Computed values

scalar-relativistic r2SCAN run on free pair of neutral lutetium and lead atoms, unrestricted formalism, lowest electronic state obtained finished: net number of unpaired electrons at 1.6 Å = 1, net number of unpaired electrons at 1.8 Å = 1, net number of unpaired electrons at 2 Å = 1, net number of unpaired electrons at 2.2 Å = 1, net number of unpaired electrons at 2.4 Å = 1, net number of unpaired electrons at 2.6 Å = 3